When defect chalcopyrite CdIn₂Te₄ is calculated with DD-r2SCANH with spin-orbit coupling, the offset of the lowest direct gap above the band gap computed with DD-r²SCANH is 0.00 eV.
When ZnGaPS (R3m) is calculated with DD-r2SCANH with spin-orbit coupling, the offset of the lowest direct gap above the band gap computed with DD-r²SCANH is 0.22 eV.
When α-SrTa₂O₆ is calculated with DD-r2SCANH with spin-orbit coupling, the offset of the lowest direct gap above the band gap computed with DD-r²SCANH is 0.00 eV.
We ran DD-r2SCANH with spin-orbit coupling on cubic antiperovskite Mg₃AsN and found that its offset of the lowest direct gap above the band gap computed with DD-r²SCANH is 0.00 eV.
When α-AlAsO₄ is calculated with DD-r2SCANH with spin-orbit coupling, the offset of the lowest direct gap above the band gap computed with DD-r²SCANH is 0.08 eV.
When Mg₂(BO₃)F (Pnma) is calculated with DD-r2SCANH, the offset of the lowest direct gap above the band gap computed with DD-r²SCANH is 0.03 eV.
When YTaO₄ (I4₁/amd) is calculated with DD-r2SCANH with spin-orbit coupling, the offset of the lowest direct gap above the band gap computed with DD-r²SCANH is 0.00 eV.
We ran DD-r2SCANH with spin-orbit coupling on MgIn₂SnAs₄ (I4̄2m) and found that its offset of the lowest direct gap above the band gap computed with DD-r²SCANH is 0.00 eV.
We ran DD-r2SCANH with spin-orbit coupling on Sb₃AsS₆ (Pmc2₁) and found that its offset of the lowest direct gap above the band gap computed with DD-r²SCANH is 0.00 eV.
We ran DD-r2SCANH with spin-orbit coupling on cubic CdSe (F4̄3m) and found that its offset of the lowest direct gap above the band gap computed with DD-r²SCANH is 0.00 eV.
We ran DD-r2SCANH with spin-orbit coupling on Cu₂In₂SiS₆ (Cc) and found that its offset of the lowest direct gap above the band gap computed with DD-r²SCANH is 0.00 eV.
We ran DD-r2SCANH with spin-orbit coupling on Mg₂SnSiP₄ (I4̄) and found that its offset of the lowest direct gap above the band gap computed with DD-r²SCANH is 0.00 eV.
When Mg₂GeSiP₄ (I4̄) is calculated with DD-r2SCANH with spin-orbit coupling, the offset of the lowest direct gap above the band gap computed with DD-r²SCANH is 0.00 eV.
We ran DD-r2SCANH with spin-orbit coupling on Li₂In₂GeS₆ (Cc) and found that its offset of the lowest direct gap above the band gap computed with DD-r²SCANH is 0.00 eV.
When Mg3SbN (Pm-3m) is calculated with DD-r2SCANH with spin-orbit coupling, the offset of the lowest direct gap above the band gap computed with DD-r²SCANH is 0.11 eV.
When SiO₂ (I4̄2d) is calculated with DD-r2SCANH, the offset of the lowest direct gap above the band gap computed with DD-r²SCANH is 0.00 eV.
We ran DD-r2SCANH with spin-orbit coupling on Zn₃In₂F₈ (C2/m) and found that its offset of the lowest direct gap above the band gap computed with DD-r²SCANH is 0.46 eV.
We ran DD-r2SCANH with spin-orbit coupling on Ac3AlSe6 (Cmc21) and found that its offset of the lowest direct gap above the band gap computed with DD-r²SCANH is 0.00 eV.
When BaNiO₃ (P6₃cm) is calculated with DD-r2SCANH with spin-orbit coupling, the offset of the lowest direct gap above the band gap computed with DD-r²SCANH is 0.00 eV.
When CaGa₂S₄ (Cccm) is calculated with DD-r2SCANH with spin-orbit coupling, the offset of the lowest direct gap above the band gap computed with DD-r²SCANH is 0.12 eV.
We ran DD-r2SCANH with spin-orbit coupling on Y₂O₂(O₂) (C2/m) and found that its offset of the lowest direct gap above the band gap computed with DD-r²SCANH is 0.15 eV.
We ran DD-r2SCANH with spin-orbit coupling on ScGaO₃ (P6₃cm) and found that its offset of the lowest direct gap above the band gap computed with DD-r²SCANH is 0.12 eV.
We ran DD-r2SCANH with spin-orbit coupling on CaHfGeO₅ (C2/c) and found that its offset of the lowest direct gap above the band gap computed with DD-r²SCANH is 0.00 eV.
We ran DD-r2SCANH with spin-orbit coupling on Ag₂O₃ (Fdd2) and found that its offset of the lowest direct gap above the band gap computed with DD-r²SCANH is 0.21 eV.
When Mg(OH)F (Pnma) is calculated with DD-r2SCANH, the offset of the lowest direct gap above the band gap computed with DD-r²SCANH is 0.00 eV.
We ran DD-r2SCANH with spin-orbit coupling on Rb₃Ta(O₂)₄ (I4̄2m) and found that its offset of the lowest direct gap above the band gap computed with DD-r²SCANH is 0.16 eV.
When Ba₃ZnTa₂O₉ (P3̄m1) is calculated with DD-r2SCANH with spin-orbit coupling, the offset of the lowest direct gap above the band gap computed with DD-r²SCANH is 0.12 eV.
When In₆TeO₁₂ (R3̄) is calculated with DD-r2SCANH with spin-orbit coupling, the offset of the lowest direct gap above the band gap computed with DD-r²SCANH is 0.00 eV.
We ran DD-r2SCANH with spin-orbit coupling on Sc2GeO5 (C2/c) and found that its offset of the lowest direct gap above the band gap computed with DD-r²SCANH is 0.01 eV.
We ran DD-r2SCANH with spin-orbit coupling on C10N2SeF6 (P21) and found that its offset of the lowest direct gap above the band gap computed with DD-r²SCANH is 0.32 eV.
When CdGaSbS (Pmn2₁) is calculated with DD-r2SCANH with spin-orbit coupling, the offset of the lowest direct gap above the band gap computed with DD-r²SCANH is 0.00 eV.
We ran DD-r2SCANH with spin-orbit coupling on K3SbSe4 (R3c) and found that its offset of the lowest direct gap above the band gap computed with DD-r²SCANH is 0.00 eV.